Calculated properties

tetragonal NbSiAs (P4/nmm, #129), -2% biaxial strain in the (001) plane | r2SCAN meta-GGA | density of states within about 0.2 eV of the Fermi level 0.188 states/eV per atom | Drude plasma energy (mean over directions) 2.067 eV | Drude plasma energy (in the basal plane) 2.222 eV | Drude plasma energy (along c) 1.714 eV | resistivity times mean free path, ρλ (mean over directions) 54.02 10⁻¹⁶ Ω m² | resistivity times mean free path, ρλ (in the basal plane) 45.73 10⁻¹⁶ Ω m²
hexagonal Mo2CSi (P-6m2, #187) | r2SCAN meta-GGA | lowest optical phonon at the zone centre (negative if imaginary) 190.1 cm⁻¹ | resistivity from phonons at 300 K (in the basal plane) 29.64 μΩ cm | resistivity from phonons at 300 K (along c) 15.93 μΩ cm | electron-phonon coupling constant λ 0.350 | electrons' mean free path at 300 K 6.956 nm